First-principles data

## CdHg3ZnTe5 (R3m), (11-20) surface, 9.1 Å film
r²SCAN results
average nearest-neighbor distance: 2.725 Å
slab thickness between the outermost nuclei: 7.623 Å
shortest interatomic distance d_min: 2.602 Å